Formula	System	Theory	Remark	Result
(101)-oriented alpha-cristobalite SiO2 with a silanol number of 4.9 OH/nm2 (all single silanols)	reaction O-H* + SiMeCl3 → O-SiMeCl2* + HCl (first ligand exchange), 1.63 nm² cell	r²SCAN+rVV10	-	highest occupied level of the slab relative to the vacuum level before the reaction -8.31 eV; energy of the slab's lowest unoccupied state relative to the vacuum level before reaction -1.60 eV; position of the slab's highest filled level on the vacuum scale following the reaction and release of any volatile product -8.16 eV; energy of the slab's lowest unoccupied state relative to the vacuum level after reaction and removal of any gas-phase product -1.46 eV
Si(110) surface with each topmost Si atom bonded to one H atom	etch step (*Si)(*SiH)2SiCl + HCl(g) → (*SiH)2SiCl2 + *SiH (HCl breaking the Si-Si back bond), 1.25 nm² cell	r²SCAN+rVV10	its k-points omit Γ, so the gap may be too wide	highest occupied level of the slab relative to the vacuum level before reaction -5.47 eV; slab LUMO energy vs. vacuum before the reaction step -3.39 eV